Calculated properties

Compound & Space group & Theory & Result \\
\hline
orthorhombic Ca$_{2}$NiGe$_{3}$ & Fmmm, no. 69 & r2SCAN & DOS at the Fermi level 0.39 per eV per atom \\
tetragonal ScZr$_{3}$Rh$_{12}$ & P4/mmm, no. 123 & r2SCAN & unscreened intraband plasma energy 5.59 eV; minimum unscreened plasma energy over polarizations 5.34 eV; lowest plasmon energy 9.95 eV; plasmonic FOM (−Re ε/Im ε) at 633 nm 0.59; solar energy absorption of an opaque layer 35 %; luminous transmittance T$_{lum}$ for a 10 nm thin film 25 % \\
rhombohedral NaCr(CO$_{3}$)$_{2}$ & R$\bar{3}$, no. 148 & HSE06 & calculated E$_{g}$ 4.8 eV \\
rhombohedral SrLaTe$_{2}$ & R$\bar{3}$m, no. 166 & r2SCAN+rVV10 & volume-normalised absorption cross-section of a small spherical particle in water over 400–700 nm 6.3 μm²/μm³; volume-normalised absorption cross-section of a small spherical particle in water over 700–1350 nm 23 μm²/μm³ \\
triclinic MgTaV$_{2}$O$_{6}$ & P1, no. 1 & HSE06 & calculated E$_{g}$ 1.5 eV \\
cubic Ce$_{3}$Au$_{3}$Bi$_{4}$ & I$\bar{4}$3d, no. 220 & r2SCAN+rVV10 & Bader volume averaged over Ce sites 22.2 Å³; Bader volume averaged over Au sites 25.8 Å³; Bader volume averaged over Bi sites 31.6 Å³ \\
ZnMnSi4O10 & P4/ncc & r2SCAN+U & density 3.33 g/cm³ \\
monoclinic Ni$_{3}$Rh$_{4}$Ir$_{2}$ & C2/m, no. 12 & r2SCAN & magnetization 0.40 T; spin polarization at E$_{F}$ -15 % \\